Calculated properties

Within TASK, Ag3 Na1 Te4 Ti1 in P-43m, No. 215 is found to have a me* of 2.22 m0.
Within LDA, Cu1 Po2 Rb2 in Ibam, No. 72 (+0.5% biaxial strain in the (001) plane) is found to have a calculated electronic band gap of 0.00 eV.
ordered Sn0.25Si0.75 in P-4m2, No. 115 was studied in PBEsol, where its mean atomic volume equals 23.2 Å³/atom.
Au1 In1 Se2 in R-3m, No. 166 was studied in SevenNet-l3i5 (machine-learned potential) (remark: without LO-TO splitting), where its highest optical phonon frequency at Γ equals 125 cm⁻¹.
Within rVV10, TiTa2WS8 in P2/m is found to have an electronic density of states near the Fermi level (within about 0.4 eV) of 0.501 states/eV per atom, a G_VRH of 30.99 GPa, a VRH-averaged elastic modulus E of 76.48 GPa and a νH of 0.234.
Mg5La in P4/mmm was studied in HSE06, where its calculated electronic band gap equals 0.00 eV.
Within PBEsol, B2 Ir1 in Pmmn, No. 59 is found to have a mean atomic volume of 9.4 Å³/atom.
ordered Sc0.25Al0.75N in R3m, No. 160 (-2.25% biaxial strain in the (11-20) plane, other dimensions held) was studied in DD-r2SCANH, where its calculated electronic band gap equals 4.89 eV.